{"formula": "CaMgNiAl3", "sg": "Cmcm", "xc": "phonons alone in r2SCAN, at 300 K", "r2SCAN electron mean free path at 300 K [nm]": 12.7}
{"formula": "InCdMg6", "sg": "P-6m2", "xc": "phonons alone in r2SCAN, at 300 K", "r2SCAN electron mean free path at 300 K [nm]": 16.6}